Computed values

Within r²SCAN, gold replacing silicon in 4H-SiC in P6_3mc, hexagonal (hexagonal Si site, spin moment 3 μB in charge state 0 and 2 μB in charge state -1) (remark: such values missed their lab check) is found to have a luminescence band width at 0 K for capture of an electron by the defect with charge 0 of 0.30 eV and an emission FWHM at 0 K for hole capture in charge state -1 of 0.30 eV.
Within HSE06, carbon replacing oxygen in baddeleyite-type HfO2 (at the O site with 3 Hf neighbors (average distance 2.08 Å), spin moment 1 μB in the +3 charge state and 0 μB in the +2 charge state) (remark: it has rearranged away from the named sites; one charge is never the lowest (negative U); the spin is unsure; the host also self-traps holes; such values missed their lab check) is found to have an emission FWHM at 0 K for hole capture in charge state +2 of 0.56 eV.
Within HISS, gold on a lattice site neighboring carbon on a lattice site in Si (net spin moment: 1 μB for charge 0, 2 μB for charge -1) (remark: the spin is unsure; such values missed their lab check) is found to have a luminescence band width at 0 K for capture of an electron by the defect with charge 0 of 0.13 eV and an emission FWHM at 0 K for hole capture in charge state -1 of 0.12 eV.
Within HISS, osmium replacing silicon in β-Si3N4 (spin state with total moment 2 μB for defect charge -4 and 1 μB for defect charge -5, metastable form of the defect at charge -5) (remark: one charge is never the lowest (negative U); the spin is unsure; an unsure charge correction; such values missed their lab check) is found to have an emission FWHM at 0 K for hole capture in charge state -5 of 0.54 eV.
Within HISS, the platinum interstitial in alpha-quartz SiO2 in P3_221, trigonal (spin state with total moment 1 μB for defect charge -1 and 0 μB for defect charge -2, metastable form of the defect at charge -1) (remark: one charge is never the lowest (negative U); such values missed their lab check) is found to have a luminescence band width at 0 K for capture of an electron by the defect with charge -1 of 0.54 eV and an emission FWHM at 0 K for hole capture in charge state -2 of 0.52 eV.
Within DD-r2SCAN, palladium replacing aluminum in α-Al2O3 (net spin moment: 1 μB for charge 0, 2 μB for charge -1) (remark: such values missed their lab check) is found to have a luminescence band width at 0 K for capture of an electron by the defect with charge 0 of 0.82 eV and an emission FWHM at 0 K for hole capture in charge state -1 of 0.70 eV.
Within HSE06, a gallium-on-nitrogen antisite in GaN (net spin moment: 2 μB for charge 0, 1 μB for charge -1) (remark: such values missed their lab check) is found to have an emission FWHM at 0 K for hole capture in charge state -1 of 0.37 eV.